r2SCAN meta-GGA predicts that hexagonal Hf2Zr2Al3 [P6/mmm] ((0001) in-plane biaxial strain of +2%, no out-of-plane cell relaxation) has a density of states within about 0.2 eV of the Fermi level of 0.439 states/eV per atom, an energy relative to the unstrained cell of 13.18 meV/atom and a mean in-plane stress, positive in tension of 5.301 GPa.
DFT (PBEsol) gives tetragonal VZrS4 [I-4] a density of states within about 0.2 eV of the Fermi level of 0.645 states/eV per atom, a spin polarisation near the Fermi level of 89.41 % and a largest spin moment on one atom of 0.807 μB.
MS-PBEl predicts that triclinic CaAg2PbSSe3 [P1] has a density of states within about 0.2 eV of the Fermi level of 0.447 states/eV per atom.
mBEEF gives Sc2PtAgAl4 [Amm2] a density of states within about 0.2 eV of the Fermi level of 0.288 states/eV per atom.
r2SCAN meta-GGA gives tetragonal FePd8 [I4/mmm] (constrained to the FeCo8 lattice) a density of states within about 0.2 eV of the Fermi level of 0.672 states/eV per atom, a spin polarisation near the Fermi level of -19.79 % and a largest spin moment on one atom of 3.205 μB.
mBEEF predicts that tetragonal Co3CuNi4 [P4/mmm] (constrained to the Co3CuAl4 lattice) has a density of states within about 0.2 eV of the Fermi level of 0.953 states/eV per atom, a spin polarisation near the Fermi level of -66.66 % and a largest spin moment on one atom of 2.044 μB.
r2SCAN+D3(BJ) gives rhombohedral TiSn2Te6 [R-3] a density of states within about 0.2 eV of the Fermi level of 0.674 states/eV per atom.
DFT (PBEsol) predicts that hexagonal FePtSi [P63/mmc] (constrained to the FeNiSi lattice) has a density of states within about 0.2 eV of the Fermi level of 0.875 states/eV per atom, a spin polarisation near the Fermi level of -23.76 %, an elastic constant C11 of 476.1 GPa, an elastic constant C12 of 685.8 GPa, an elastic constant C13 of 318.8 GPa and an elastic constant C33 of 742.7 GPa.
DFT-LDA gives orthorhombic TaSiC2 [Pmm2] a density of states within about 0.2 eV of the Fermi level of 0.343 states/eV per atom and a mean Fermi velocity of 4.353 10⁵ m/s.
DFT (PBEsol) gives tetragonal Sr2MnNbO6 [I4/m] a density of states within about 0.2 eV of the Fermi level of 0.147 states/eV per atom, a spin polarisation near the Fermi level of 50.97 %, a largest spin moment on one atom of 3.473 μB and an energy relative to the Fm-3m structure of 15.77 meV/atom.
HSE06 hybrid DFT gives orthorhombic Cr3C2 (trichromium dicarbide) [Cmcm] (biaxially strained by +2% in the (001) plane) a density of states within about 0.2 eV of the Fermi level of 0.424 states/eV per atom, an energy relative to the unstrained cell of 13.59 meV/atom and a mean in-plane stress, positive in tension of 12.05 GPa.
DFT-LDA predicts that trigonal ZrPt2SSe5 [P3m1] (constrained to the VPt2SSe5 lattice) has a density of states within about 0.2 eV of the Fermi level of 0.176 states/eV per atom.
HLE17 predicts that rhombohedral AlAgF6 [R-3] (-3% [0001] uniaxial strain, lateral dimensions fixed) (remark: doubtful: the average over energy may be far from the value at the Fermi level itself, and can even change the other way) has a density of states within about 0.2 eV of the Fermi level of 1.344 states/eV per atom.
r2SCAN meta-GGA predicts that monoclinic ordered PtNiGe1.5Si0.5 [Pm] has a density of states within about 0.2 eV of the Fermi level of 0.339 states/eV per atom.
r2SCAN meta-GGA gives Ti6ZnBi2 [P-62m] (on the lattice of Zr6ZnBi2) a density of states within about 0.2 eV of the Fermi level of 0.864 states/eV per atom.
PBEsol+SOC gives trigonal Cr4Zn2CAs [P-3m1] a density of states within about 0.2 eV of the Fermi level of 1.003 states/eV per atom, a largest spin moment on one atom of 0.346 μB and a largest orbital moment on one atom, in size of 0.008 μB.